When a neutral C vacancy (site 6 of 8) in TaSiC2 [R3m] (48-atom cell) is calculated with r²SCAN, the mean outward relaxation of the nearest neighbours around the defect is -0.228 Å and the greatest distance moved by any host atom is 0.254 Å.